[ωB97M-V//ωB97X-D3(BJ)] gas-phase ligand exchange MoCp2Cl2 + AlCl3 → MoCpCl3 + AlCpCl2 (remark: not checked against measurements; one step's saddle wasn't found in DFT): enthalpy of the transition state at 298 K relative to the separated reactants for step 1 of 2 on the triplet pathway = 56.8 kJ mol⁻¹
[CCSD(T)//ωB97X-D3(BJ)] exchange reaction RuOF₄(g) + Al(CH₃)₂Cl(g) → RuOClF₃(g) + Al(CH₃)₂F(g) (remark: not checked against measurements; its basis overbinds saddles with such heavy atoms, so the barrier is probably too low): enthalpy change at 298 K from the separated reactants to the singlet activated complex of step 1 of 2 = -43.0 kJ mol⁻¹
[ωB97M-V//ωB97X-D3(BJ)] gas-phase ligand exchange TiCpCl3 + Al(CH3)3 → Ti(CH3)Cl3 + Al(CH3)2Cp (remark: not checked against measurements; a lower saddle may exist): enthalpy change at 298 K from the separated reactants to the singlet activated complex of step 1 of 2 = 156.8 kJ mol⁻¹
[ωB97M-V//ωB97X-D3(BJ)] gas-phase oxidative addition Ir(Me-amd)(CO) + H2 → IrH2(Me-amd)(CO), Me-amd: N,N'-dimethylacetamidinate (remark: this method missed its lab check on activation energies; a lower saddle may exist): enthalpy change at 298 K from the separated reactants to the singlet activated complex of step 2 of 2 = -121.0 kJ mol⁻¹
[r2SCAN-D4//ωB97X-D3(BJ)] the gas-phase ligand exchange Ni(acac)2 + Al(CH3)2Cl → Ni(acac)Cl + Al(acac)(CH3)2, acac: acetylacetonate (remark: not checked against measurements; a ground state's spin is unsure): enthalpy of the transition state at 298 K relative to the separated reactants for step 2 of 2 on the triplet pathway = -87.2 kJ mol⁻¹
[PW6B95-D3(BJ)//ωB97X-D3(BJ)] gas-phase ligand exchange Ta((CH3)3CN)(N(CH3)2)3 + SiH2Cl2 → Ta((CH3)3CN)(N(CH3)2)2Cl + SiH2ClN(CH3)2 (remark: not checked against measurements): enthalpy change at 298 K from the separated reactants to the singlet activated complex of step 2 of 2 = -12.5 kJ mol⁻¹
[PW6B95-D3(BJ)//ωB97X-D3(BJ)] the gas-phase ligand exchange Ta((CH3)3CN)(N(CH3)2)3 + SiH2I2 → Ta((CH3)3CN)(N(CH3)2)2I + SiH2IN(CH3)2 (remark: not checked against measurements; a far lower saddle may exist): enthalpy change at 298 K from the separated reactants to the singlet activated complex of step 2 of 2 = -31.0 kJ mol⁻¹
[PBE0-D3(BJ)//ωB97X-D3(BJ)] exchange reaction B(CH₂CH₃)₂(CH₃)(g) + Zn(C₂H₅)₂(g) → B(CH₂CH₃)₃(g) + Zn(C₂H₅)(CH₃)(g) (remark: not checked against measurements): enthalpy change at 298 K from the separated reactants to the singlet activated complex of step 2 of 2 = 1.3 kJ mol⁻¹
[PBE0-D3(BJ)//ωB97X-D3(BJ)] exchange reaction Ni(CH₃)Cl(g) + Al(CH₃)₃(g) → Ni(CH₃)₂(g) + Al(CH₃)₂Cl(g) (remark: not checked against measurements): enthalpy of the transition state at 298 K relative to the separated reactants for step 2 of 2 on the triplet pathway = -36.5 kJ mol⁻¹
[PW6B95-D3(BJ)//ωB97X-D3(BJ)] the gas-phase reaction CoCp(CO)2 + SiF(OSiH3)3 → CoF(CO)2 + Si(OSiH3)3(cyclo[CHCHCHCHCH]), second reactant: a molecular model of a fluoride; surface modeled: silica (remark: not checked against measurements; another of the model's groups binds in the highest saddle, which may lie too low): enthalpy change at 298 K from the separated reactants to the singlet activated complex of step 2 of 2 = 205.7 kJ mol⁻¹
[r2SCAN-D4//ωB97X-D3(BJ)] the gas-phase ligand exchange WOCl4 + Ga(CH3)3 → WO(CH3)Cl3 + Ga(CH3)2Cl (remark: not checked against measurements; one step's saddle wasn't found in DFT): enthalpy change at 298 K from the separated reactants to the singlet activated complex of step 2 of 2 = 0.4 kJ mol⁻¹
[r2SCAN-D4//ωB97X-D3(BJ)] gas-phase protolysis Ru(C2H5)Cp(CO)2 + HBr → RuCpBr(CO)2 + C2H6 (remark: the same calculation in ωB97M-V missed its lab check on activation energies): enthalpy change at 298 K from the separated reactants to the singlet activated complex of step 1 of 2 = 56.9 kJ mol⁻¹